Calculated properties

With DFT (r2SCAN), we obtain for orthorhombic CoTa8Se8 (space group Pnma, no. 62) a net moment of 0.00 μB/atom.
With r²SCAN+U, we obtain for tetragonal Fr2AgNiF6 (space group I4/mmm, no. 139) a net moment of 0.10 μB/atom.
With DFT (r2SCAN), we obtain for Sr2CdTcO6 (space group P-1) a net moment of 0.10 μB/atom.
With DFT (r2SCAN), we obtain for Ac3RuO8 (space group C2/m) a net moment of 0.00 μB/atom.
With DFT (r2SCAN), we obtain for tetragonal Mg4CrRh5 (space group P4/mmm, no. 123) a net moment of 0.00 μB/atom.
With DFT (r2SCAN), we obtain for rhombohedral RhRuF6 (space group R-3, no. 148) a net moment of 0.00 μB/atom.
Calculations on Ti4CuC3 (space group P63/mmc) with DFT (r2SCAN) yield a net moment of 0.06 μB/atom.
With DFT (r2SCAN), we obtain for cubic Ni3AuO (space group Pm-3m, no. 221) a net moment of 0.00 μB/atom.
With r²SCAN+U, we obtain for monoclinic SrCu(OH)4·H2O (space group P2/c, no. 13) a net moment of 0.08 μB/atom.
Calculations on tetragonal YV2Ge2 (space group I4/mmm, no. 139) with DFT (r2SCAN) yield a net moment of 0.00 μB/atom.
With DFT (r2SCAN), we obtain for tetragonal CrRh2Zn (space group P4/mmm, no. 123) a net moment of 0.00 μB/atom.
Calculations on Cs2NbCl2F4 (space group C2/m) with r²SCAN+rVV10 yield a net moment of 0.11 μB/atom.
With DFT (r2SCAN), we obtain for SrCrSeO6 (space group C2) a net moment of 0.00 μB/atom.
Calculations on orthorhombic Sc3Ni (space group Pnma, no. 62) with DFT (r2SCAN) yield a net moment of 0.00 μB/atom.
With DFT (r2SCAN), we obtain for hexagonal GdCuIn (space group P-62m, no. 189) a net moment of 2.56 μB/atom.
With DFT (r2SCAN), we obtain for Sr2La2MgRuO8 (space group P4/mmm) a net moment of 0.01 μB/atom.
Calculations on monoclinic Y2ZnInAl (space group P21/m, no. 11) with DFT (r2SCAN) yield a net moment of 0.12 μB/atom.
With DFT (r2SCAN), we obtain for trigonal Fe7Al2 (space group P-3m1, no. 164) a net moment of 1.92 μB/atom.
With DFT (r2SCAN), we obtain for V4MnFe3 (space group P4/mmm) a net moment of 0.33 μB/atom.
Calculations on Ni5Pd2 (space group Ibam) with DFT (r2SCAN) yield a net moment of 0.65 μB/atom.
With DFT (r2SCAN), we obtain for EuMn2P2 (space group P-3m1) a net moment of 0.00 μB/atom.
Calculations on SrRh2Sb2 (space group I4/mmm) with DFT (r2SCAN) yield a net moment of 0.18 μB/atom.
Calculations on KSbO3-type Bi3Ir3O11 with DFT (r2SCAN) yield a net moment of 0.00 μB/atom.
Calculations on orthorhombic Ba4Y2Cu5PdO14 (space group Pmmm, no. 47) with DFT (r2SCAN) yield a net moment of 0.03 μB/atom.
Calculations on bilayer manganite Ca2LaMn2O7 with r²SCAN+U yield a net moment of 0.58 μB/atom.
With DFT (r2SCAN), we obtain for orthorhombic Mn5Al (space group Cmmm, no. 65) a net moment of 0.33 μB/atom.
With r²SCAN+rVV10, we obtain for monoclinic Fr3Rb2(O2)4 (space group C2/m, no. 12) a net moment of 0.23 μB/atom.
With DFT (r2SCAN), we obtain for Rb2LaOsO6 (space group Fm-3m) a net moment of 0.09 μB/atom.
Calculations on rhombohedral CdTcF6 (space group R-3, no. 148) with DFT (r2SCAN) yield a net moment of 0.38 μB/atom.
With r²SCAN+U, we obtain for tetragonal CaCuSi4O10 (Egyptian blue) (space group P4/ncc, no. 130) a net moment of 0.06 μB/atom.
Calculations on MgMnUO6 (space group P42nm) with r²SCAN+U yield a net moment of 0.33 μB/atom.
With r²SCAN+U, we obtain for titanite-type NaFe(AsO4)F a net moment of 0.00 μB/atom.